[HSE06 ΔSCF on r2SCAN+rVV10 geometries] Si0.5Ge0.5(100)-(2×1):Cl with one Cl per dimer atom, surface Si atom (bonded to 3 Ge, and to O of the adsorbate; 3.3 Å below the adsorbate-free surface's top heavy atom) beside reacted RuO4 (split into O2Ru (on Ge and Si), O (on Ge and Si) and O (on Si)), at a coverage of 0.82/nm² (remark: its lab check passed, but had no case like this; one random arrangement of the alloy; other products may be lower): core-level Si 2p3/2 binding energy (from the vacuum level of the adsorbate-free surface, calibrated to one measured line) = 106.45 eV, core-level Si 2p3/2 binding-energy shift (relative to the substrate's own line) = 1.01 eV
[PBEsol on rescaled r2SCAN geometries] Pd2Si (dipalladium silicide) [#189], isolated 0.55 nm thick (0001) slab, 3-atomic-layer slab, Pd/Si-terminated on both sides with an as-cut spacing of 1.75 Å to the next Pd/Si layer, transport along [1-100] at 300 K (remark: not checked against measurements): ballistic conductance per width = 5.72 G₀/nm, ballistic conductance per cross-sectional area = 0.818 ×10¹⁵ S/m², ratio to the bulk's ballistic conductance per area = 2.37, ratio to the bulk's conductivity (at the same constant relaxation time) = 1.61
[DFT-r2SCAN] amorphous GaZnO_x (Ga/Zn = 1/1), Ga atom (bonded to 5 O; 3.97 Å from the defect) at an O vacancy holding two H (charge +2; as one H on metal and a hydroxyl; the missing O was bonded to 2 Ga and 1 Zn; nearest metals Ga at 1.5 Å, Zn at 2.4 Å, Ga at 2.5 Å, Zn at 3.1 Å and Zn at 3.3 Å) (remark: not checked against measurements; a learned potential made the glass; without the cell's charged background, about 0.2 eV higher per unit of positive charge; with the core hole its sign may differ): initial-state Ga 1s binding-energy shift (relative to its element's mean in the defect-free film) = 0.15 eV, initial-state Ga 1s binding-energy shift (relative to the same atom without the defect) = 0.06 eV
[LC-ωPBE-D3(BJ)/SMD//B3LYP-D4] aqueous cleavage of the Si-H bond of Si-H on the dimer of a nine-atom cage cut from Si(100) and capped with H (a cluster model of silicon) by F⁻ with NH4⁺, 3 additional explicit water molecules, 1 M preassociated etchant, associative pathway (remark: this method missed its lab check): Gibbs energy of the reactant complex relative to the separated reactants (25 °C) = 25.3 kJ/mol, Gibbs energy of the first transition state relative to the separated reactants (Si-F forms, 25 °C) = 72.1 kJ/mol, Gibbs energy of the intermediate relative to the separated reactants (adduct, 25 °C) = 66.6 kJ/mol, Gibbs energy of the second transition state relative to the separated reactants (Si-H breaks and H transfer, 25 °C) = 126.4 kJ/mol, Gibbs energy of the product complex relative to the separated reactants (25 °C) = 5.3 kJ/mol
[RPBE//r2SCAN+rVV10] initially bare NiSi(010), in the setting Pnma, whose b is the shortest axis, after adsorbing 21.3 O per nm², reaction H2O(g) → O(surface) + H2(g), 1.13 nm² cell (remark: not checked against measurements; a rebuilt layer, which a real surface needn't reach; the starting surface has a lower form): mean reaction energy (from zero up to this coverage) = -1.04 eV
[r2SCAN on HSE06 geometries] h-boron nitride [#194], oxygen–silicon defect pair (O_N–Si_B), at the measured lattice, charge +1, spin 1/2, about Cs symmetry, nucleus: B with 3 N at 1.42 to 1.47 Å, 2.65 Å from the atom with the most spin, mean of 2 alike: quadrupole coupling eQVzz/h of ¹¹B = 3.72 MHz, net spin on the atom (in its Voronoi cell) = 0.005 electrons
[DFT-r2SCAN] amorphous Ga-Zn oxide (Ga:Zn = 2:1), O atom (neighbours Ga at 1.81 Å (which has 4 O), Ga at 1.87 Å (4 O), Ga at 1.95 Å (5 O); 3.78 Å from the defect) at an O vacancy holding one H (charge -1; as H on metal; the missing O was bonded to 2 Ga and 1 Zn; nearest metals Zn at 1.8 Å, Ga at 1.8 Å, Ga at 2.4 Å, Ga at 3.0 Å and Ga at 3.2 Å) (remark: not checked against measurements; a learned potential made the glass; it may ionize in a larger cell; metals trap two of the electrons; without the cell's charged background, about 0.2 eV higher per unit of positive charge; with the core hole its sign may differ): initial-state O 1s binding-energy shift (relative to its element's mean in the defect-free film) = 0.20 eV, initial-state O 1s binding-energy shift (relative to the same atom without the defect) = -1.00 eV
[HSE06 (partly with r2SCAN force constants) + T-matrix and Boltzmann transport] 4H-SiC [P63mc], Mn on Si's site, 4H polytype, quasi-cubic (k) Si site, charge -1, 4 unpaired electrons, no free-carrier scattering, 1e20 defects/cm³ (remark: the same calculation in r2SCAN missed its lab check on dopants that give free carriers; leaves out scattering by the defect's spin or reorientation; rough, as its electronic state depends on the k-points): mean phonon-defect scattering rate from the mass change alone (2 THz) = 0.070 ns⁻¹, mean phonon-defect scattering rate from the mass change alone (3 THz) = 0.41 ns⁻¹, mean phonon-defect scattering rate from the mass change alone (4 THz) = 1.6 ns⁻¹, mean phonon-defect scattering rate from the mass change alone (6 THz) = 18 ns⁻¹, mean phonon-defect scattering rate from the mass change alone (8 THz) = 97 ns⁻¹, mean phonon-defect scattering rate from the mass change alone (12 THz) = 42 ns⁻¹
[HSE06 on r2SCAN geometries] amorphous In-Ga-Zn-O (In:Ga:Zn = 5:1:6), O atom (bonded to 2 In and 3 Zn; to 1 In and 3 Zn without the defect; 2.98 Å from the defect) at an O vacancy (charge 0; the missing O was bonded to 4 Zn; nearest metals Zn at 1.5 Å, Zn at 1.6 Å, Zn at 1.7 Å, Zn at 2.9 Å and Zn at 3.2 Å) (remark: such values missed their lab check; a learned potential made the glass): quadrupole coupling C_Q of ¹⁷O = -2.81 MHz
[harmonic transition-state theory on RPBE//rev-vdW-DF2] reaction Ti(CH3)2Cp2* → Ti(CH2)(CH3)Cp2* + H* on Si-terminated C54-TiSi2(111) precovered with 5.5 I per nm², surface cell area 1.82 nm² (remark: the layer rearranges into a higher form than its reference, and a lower one may exist; may be too fast, as any rise to the separated fragments isn't counted): log10 of the reaction probability per collision from the gas (300 °C, if the layer doesn't block it) = -29.3
[r2SCAN molecular dynamics] fluorinated anatase TiO2(001), with 4.7 terminal F per nm², recoil ejection of O from the surface, kick along the outward normal to the O atom, which has 3 O-Ti bonds to the surface and lies 1.90 Å below the highest atom, 1.28 nm² cell at 0 K, one trajectory after a recoil of 13.44 eV: kinetic energy of the O along the normal (at 4.3 fs) = 12.27 eV, kinetic energy of the O along the normal (at 8.93 fs) = 9.73 eV, kinetic energy of the O along the normal (at 13.35 fs) = 6.93 eV, kinetic energy of the O along the normal (at 19.82 fs) = 4.55 eV, kinetic energy of the O along the normal (at 27.53 fs) = 3.01 eV, kinetic energy of the O along the normal (at 36.82 fs) = 1.84 eV
[DFT-r2SCAN] amorphous In-Ga-Zn-O (In:Ga:Zn = 2:1:3), Ga atom (bonded to 4 O; 2.96 Å from the defect) at interstitial H (charge -1; as H on metal; nearest metals Zn at 1.6 Å, Zn at 1.7 Å, Zn at 2.8 Å, Zn at 2.8 Å and Ga at 3.0 Å) (remark: such values missed their lab check; a learned potential made the glass; usually not the lowest form at this charge): quadrupole coupling C_Q of ⁷¹Ga = 18.4 MHz, field-gradient asymmetry η = 0.53
[r2SCAN+rVV10] antipolar Pbca-Hf0.5Zr0.5O2 with 12.5% of the host cations replaced by yttrium and 3.12% of the oxygen sites left vacant to compensate, epitaxial constraint: polar phase (001), biaxial strain 0%, orientation of lowest energy for this phase, 1 SQS, Hf14Zr14Y4O62 (remark: not checked against measurements): shortest edge of the pseudocubic cell = 5.079 Å, middle edge of the pseudocubic cell = 5.120 Å, longest edge of the pseudocubic cell = 5.255 Å
[PBEsol on r2SCAN geometries] Rh-for-Ta substitution in amorphous TaN, average over sites (remark: not checked against measurements; a learned potential made the glass; only 1 site gave a value; sites were chosen for an easy hop of the host's atom): activation energy of the vacancy hop relative to Ta's own (barrier difference less binding) = -1.00 eV
[DFT-r2SCAN] amorphous In-Ga-Zn-O (In:Ga:Zn = 1:4:1), Ga atom (bonded to 5 O; 3.66 Å from the defect) at interstitial H (charge +1; as a hydroxyl; nearest metals Ga at 2.4 Å, Ga at 2.4 Å, Ga at 2.7 Å, In at 3.1 Å and Ga at 3.1 Å) (remark: such values missed their lab check; a learned potential made the glass): quadrupole coupling C_Q of ⁷¹Ga = 19.1 MHz, field-gradient asymmetry η = 0.60
[ωB97M-V//ωB97X-D3(BJ)] gas-phase ligand exchange Ru(CH2CHCH2)2(1,5-cyclooctadiene) + AlCl3 → Ru(CH2CHCH2)(1,5-cyclooctadiene)Cl + Al(CH2CHCH2)Cl2, cod: 1,5-cyclooctadiene (remark: not checked against measurements): transition-state enthalpy at 298 K (relative to the separated reactants, singlet path, step 1 of 2) = 10.3 kJ/mol
[DFT-r2SCAN] CuAu-I ordered InGaAs2 [#115], beryllium–silicon defect pair (Be_Ga–Si_In), net charge 0 e, In/Ga ordering on alternate (001) planes, unlike the near-random real alloy: Bader charge of Ga (one atom 6.2 Å from the defect's centre) = 0.68 e
[LAK on r2SCAN geometries] In2O3 in the amorphous phase, O atom (bonded to 4 In; 2.50 Å from the defect) at interstitial H (charge -1; as H on metal; nearest metals In at 1.8 Å, In at 2.0 Å, In at 3.1 Å, In at 3.2 Å and In at 3.2 Å) (remark: such values missed their lab check; a learned potential made the glass; usually not the lowest form at this charge): quadrupole coupling C_Q of ¹⁷O = -1.78 MHz
[PBEsol ΔSCF on r2SCAN+rVV10 geometries] clean (100) surface of germanium with p(2×2) ordering of buckled dimers, Si atom (in Cl3Si; bonded to 3 Cl, and to Ge of the surface) of the adsorbed product of the step SiCl3* → SiCl2* + Cl* (earlier: Si2Cl6 dissociates at its bond to SiCl3; SiCl3 = trichlorosilyl), at a coverage of 0.78/nm² (remark: its lab check passed, but had no case like this; the product may have lower forms): core-level Si 2p3/2 binding energy (from the vacuum level of the adsorbate-free surface, calibrated to one measured line) = 106.83 eV
[B3LYP-D4/C-PCM] reaction of H2O2 with Sn(OH)3–OSn(OH)3 (model compound for SnO2) in water that cleaves the Sn–O linkage but not the reagent's O–O bond, plus 3 explicit H2O, etchant conc. 1 M, route beginning with attachment of the incoming group to the metal (remark: this method missed its lab check; the metal has fewer neighbors than in many solids, so may react far more easily than its film; the metal may hold too few waters; ωB97M-V's barriers on metals are below measured ones; forms with a further bridge, which can be much lower, were left out): Gibbs energy rise at 25 °C (between the two points that set ωB97M-V's barrier) = 34.2 kJ/mol
[DFT-r2SCAN] IrO2 [P42/mnm], dissolved Zr, rich limits set by the pure elements or spontaneous vacancies, ignoring other compounds (remark: this method missed its lab check; this route is in doubt): equilibrium activation energy of diffusion by Ir vacancies, from its most stable site (Ir-rich) = 8.61 eV, equilibrium activation energy of diffusion by Ir vacancies, from its most stable site (O-rich) = 5.75 eV
[HSE06 ΔSCF on r2SCAN+rVV10 geometries] bare β-Si3N4 (0001) surface, Cl atom (in Cl2HSi; bonded to Si, and to Si of the surface) of reacted SiHCl3 (split into Cl2HSi (on N and Si) and Cl (on Si)), at a coverage of 0.67/nm² (remark: its lab check passed, but had no case like this; the surface is metastable, as it has a lower form; other products may be lower): core-level Cl 2p3/2 binding energy (from the vacuum level of the adsorbate-free surface, calibrated to one measured line) = 206.49 eV
[DFT-PBEsol] Ni (nickel) [#225], silver–vacancy pair moving on the nickel sublattice, path: the lowest for long-range travel (remark: the same calculation in RPBE missed its lab check): migration volume (positive if pressure raises the barrier) = 1.6 Å³, slope of the migration barrier with tensile biaxial strain in the (111) plane (minimum over orientations) = -44 meV/%, slope of the migration barrier with tensile biaxial strain in the (111) plane (maximum over orientations) = -21 meV/%, slope of the migration barrier with tensile strain under uniaxial stress along [100] (minimum over orientations) = -90 meV/%, slope of the migration barrier with tensile strain under uniaxial stress along [100] (maximum over orientations) = 48 meV/%
[TASK] interstitial H near the interfaces of the ZrO2/SiO2 stack on Si(001), 1.4 Å into amorphous SiO2 from interface 2 = first SiO2/ZrO2 boundary, +1 state bonded to 1 O, -1 state bonded to 3 Zr (remark: one site in one model; its depth differs with its charge; the same calculation in HSE06 missed its lab check): transition level above valence band of Si (+1/-1) = 0.51 eV
[DFT-HSE06] zinc blende indium monophosphide [#216], phosphorus–vacancy defect pair (P_In–V_In), charge state 0, total spin 1/2, point group approx. Cs (remark: a lower, rearranged state exists): net spin on all the In atoms = 0.04 electrons, net spin on all the P atoms = 0.96 electrons
[HISS] interstitial H near the interface of SiO2 on the polar faces of Al0.25Ga0.75N, 3.4 Å into the Al0.25Ga0.75N from interface 1, the metal face, (0001), of Al0.25Ga0.75N against SiO2, bonded to 1 N at charge +1, bonded to 2 Al + 1 Ga at charge -1 (remark: one site in one model; shallow levels aren't counted; its depth differs with its charge): stable charge with the Fermi level at the VBM of Al0.25Ga0.75N = 1 e, stable charge with the Fermi level at the CBM of Al0.25Ga0.75N = -1 e
[harmonic transition-state theory on optB88-vdW//rev-vdW-DF2] reaction Ti(CH3NCH2)(N(CH3)2)2(Cp)* → Ti(N(CH3)2)2(Cp)* + CH3NCH2* on Si-terminated TiSi(210) (axes b < c < a) (remark: the same calculation in rev-vdW-DF2 missed its lab check on barriers; the barrier may be too low, as DFT didn't follow the whole path): log10 of the forward rate constant in s⁻¹ (200 °C) = 11.1, log10 of the forward rate constant in s⁻¹ (300 °C) = 11.4, log10 of the forward rate constant in s⁻¹ (400 °C) = 11.6, log10 of the backward rate constant in s⁻¹ (300 °C, per site at unit coverages) = 0.8
[HSE06 ΔSCF on r2SCAN+rVV10 geometries] OH-terminated amorphous HfO2 (6.7 OH nm⁻²), C atom (in C5HF6O2; bonded to O and 2 C; one of 2 alike) of reacted hexafluoroacetylacetone (enol) (split into C5HF6O2 (on Hf) and H (on O)), at a coverage of 0.84/nm² (remark: not checked against measurements; one small patch, and a learned potential made the glass; other products may be lower; less sure, as electrons probably drifted into a level that the hole pulls down): core-level C 1s binding-energy shift (relative to C bonded to O and 2 C in gaseous Hhfac, a mean over 2 such atoms) = -2.35 eV
[r2SCAN ΔSCF] amorphous GaZnO_x (Ga/Zn = 5/1), Ga atom (with a share of the trapped electrons; neighbours O at 1.84, 1.91 and 1.97 Å; nearest metal Ga at 2.48 Å; 2.69 Å from the defect) at interstitial H (charge -1; as a hydroxyl; nearest metals Ga at 2.4 Å, Ga at 2.5 Å, Ga at 2.5 Å, Ga at 2.7 Å and Ga at 2.9 Å) (remark: not checked against measurements; a learned potential made the glass; metals trap two of the electrons; includes a lasting rearrangement of the glass; without the cell's charged background, about 0.2 eV higher per unit of positive charge): core-level Ga 2p binding-energy shift (relative to its element's mean in the defect-free film) = -0.23 eV
[ωB97M-V//r2SCAN+rVV10] SiH3(NiPr2) on the unhydroxylated clean wz-ZnO(10-10) surface, molecular adsorbate, areal density 0.75 nm⁻² (remark: not checked against measurements; at best metastable, as a reacted form is lower in r2SCAN+rVV10): adsorption energy (negative if bound) = -1.48 eV
[G0W0@ωB97X-D3(BJ)//ωB97X-D3(BJ)] gaseous SiMe(NC4H8), name: methyl(pyrrolidino)silicon: binding energy of occupied level 13 (counted from the highest, with levels of like energy grouped) = 19.6 eV
[HSE06 on r2SCAN+rVV10 geometries] polar orthorhombic (Pca21) Hf0.5Zr0.5O2 with Ga on 12.5% of the cation sites and compensating vacancies on 3.12% of the O sites, (111) layer, +2% biaxial strain, one quasi-random Hf14Zr14Ga4O62 structure, lowest polarization-inversion path found with no constraint on the path, 32 formula units (remark: the polar phase is strongly distorted): calculated band gap (at the transition state) = 5.3 eV